DFT results

rev-vdW-DF2 run on GePbSe3 (P2/m) finished: average bond length from Ge to its 6 closest atoms = 2.788 Å, average bond length from Pb to its 6 closest atoms = 2.956 Å